First-principles data

the first transition state in the aqueous cleavage of the Si-O bond of SiF3-OTi(OH)3 (a cluster model of a silicate of Ti) by H3PO4, 3 further explicit waters, etchant at 1 mol/L, associative path; at this point: Si-O forms by B3LYP-D4/C-PCM → Si-O bond distance (bond to the leaving group) 1.595 Å, modulus of the imaginary frequency ωi 179 1/cm, Si-O distance (forming bond) 2.241 Å, angle θ between the incipient bond and the bond to the leaving group (LG) 86 degrees
second transition state in the aqueous cleavage of the Si-O bond of Si(OH)3-OCH3 (a cluster model of deposited SiO2) by water (helped by H3PO4), 3 further explicit waters, etchant at 1 mol/L, associative path; at this point: Si-O breaks and H transfer by B3LYP-D4/C-PCM → Si-O bond distance (bond to the leaving group) 1.937 Å, modulus of the imaginary frequency ωi 540 1/cm
INT3 of HF2⁻ attack on the Si-N bond of the Si₃N₄ cluster model Si(NH2)2F-NHSiH3 in aqueous solution, 6 further explicit waters, etchant at 1 mol/L, associative path; at this point: adduct by B3LYP-D4/C-PCM → new-bond length d(Si–O) 1.731 Å, new bond–leaving group bond angle 91 degrees
the fourth transition state in the aqueous cleavage of the Si-O bond of Si(OSi(OH)3)F2-OSi(OH)3 (a cluster model of SiO2) by HF2⁻, 3 further explicit waters, etchant at 1 mol/L, associative path; at this point: Si-O breaks by B3LYP-D4/C-PCM → Si-O bond distance (bond to the leaving group) 2.948 Å, modulus of the imaginary frequency ωi 58 1/cm
second transition state in the aqueous cleavage of the Si-O bond of Si(NH2)(OH)2-OSiH3 (a cluster model of silicon oxynitride) by water (helped by NH3), 3 further explicit waters, etchant at 1 mol/L, associative path; at this point: Si-O breaks by B3LYP-D4/C-PCM → Si-O bond distance (bond to the leaving group) 2.393 Å, modulus of the imaginary frequency ωi 139 1/cm
first intermediate in the aqueous cleavage of the Si-O bond of SiF3-OAl(OH)2(H2O) (a cluster model of a silicate of Al) by HF2⁻, 3 further explicit waters, etchant at 1 mol/L, associative path; at this point: adduct by B3LYP-D4/C-PCM → Si-O bond distance (bond to the leaving group) 1.609 Å
2nd intermediate of water cleaving the Si–O bond of Si(OH)F2–OSiH3 (cluster model, SiO2) in aqueous solution, 4 further explicit waters, in pure water, associative path; at this point: adduct by B3LYP-D4/C-PCM → Si-O bond distance (bond to the leaving group) 1.662 Å
first intermediate in the aqueous cleavage of the Si-O bond of Si(OH)F2-OSiH3 (a cluster model of SiO2) by water, 6 further explicit waters, in pure water, associative path; at this point: adduct by B3LYP-D4/C-PCM → Si-O bond distance (bond to the leaving group) 1.648 Å
third intermediate in the aqueous cleavage of the Si-O bond of Si(NH2)2(OH)-OSiH3 (a cluster model of silicon oxynitride) by F⁻ with NH4⁺, 3 further explicit waters, etchant at 1 mol/L, its parts already together, associative path; at this point: adduct by B3LYP-D4/C-PCM → Si-O bond distance (bond to the leaving group) 1.731 Å, new-bond length d(Si–F) 1.761 Å, new bond–leaving group bond angle 178 degrees
second transition state (TS2) on the pathway in which HF2⁻ attacks SiF3-OSiH3 (a cluster representing SiO2) in water and breaks its Si–O bond, 6 further explicit waters, etchant at 1 mol/L, associative path; at this point: Si-F forms and H transfer by B3LYP-D4/C-PCM → Si-O bond distance (bond to the leaving group) 1.682 Å, modulus of the imaginary frequency ωi 76 1/cm, Si-F distance (forming bond) 2.758 Å, angle θ between the incipient bond and the bond to the leaving group (LG) 76 degrees
Ir (space group Fm-3m), Si-O pair (Si on Ir's site and O off-centre on a vacant Ir site), 108-site supercell by DFT-r2SCAN → distance between the silicon and oxygen atoms in the most energetically favorable arrangement found 1.70 Å